## B4 Gd1 Ir4 (P4₂/n)
r2SCAN results
V/N: 12.8 Å3/atom